Calculated properties

Calculations on inverse spinel Mg2SnO4 [Imma] with PET-OMAD-S+D3(BJ) (machine-learned potential) yield a total-energy difference E − E_Fd-3m of -23.50 meV/atom.
With GFN1-xTB (tight binding), we obtain for trigonal dititanium carbide [R-3m, rhombohedral] a total-energy difference E − E_Fd-3m of -1.66 meV/atom.
Calculations on magnesium aluminate [Imma, orthorhombic] with SCAN (remark: doubtful: it includes the strain energy of another functional's geometry) yield a total-energy difference E − E_Fd-3m of 37.26 meV/atom.
With PET-MAD-S 1.6 (machine-learned potential), we obtain for magnesium orthosilicate [Fddd, orthorhombic] a total-energy difference E − E_Fd-3m of 29.32 meV/atom.
With sX-LDA, we obtain for magnesium orthogermanate [Fddd, orthorhombic] (remark: doubtful: it includes the strain energy of another functional's geometry) a total-energy difference E − E_Fd-3m of 177.3 meV/atom.
Calculations on inverse spinel magnesium orthotitanate [Imma, orthorhombic] with PET-MAD-S 1.6 (machine-learned potential) yield a total-energy difference E − E_Fd-3m of 21.90 meV/atom.
Calculations on Cu<sub>2</sub>In [Cmcm, orthorhombic] with DFT-LDA (remark: doubtful: it includes the strain energy of another functional's geometry) yield a total-energy difference E − E_Fd-3m of 45.89 meV/atom.